Computed values

At the r2SCAN meta-GGA level, cubic PbIn2O4 (Fd-3m) shows an incompressibility of 132 GPa.

According to r2SCAN meta-GGA, orthorhombic palladium monogermanide has an incompressibility of 137 GPa.

According to PET-MAD-S 1.6+D3(BJ) (machine-learned potential), orthorhombic CaF2 (calcium fluoride) (Pnma) has an incompressibility of 89 GPa. Measurements on it find a bulk modulus of 74 GPa (α-PbCl2 type, high-pressure phase, extrapolated to zero pressure).

At the MACE-MPA-0 (machine-learned potential) level, orthorhombic Ba2Ti2O5 (Pmmm) shows an incompressibility of 128 GPa.